Computed values

[non-SCC DFTB (tight binding)] willemite-II trisilicon tetranitride: energy relative to the P63/m structure = 18.68 meV/atom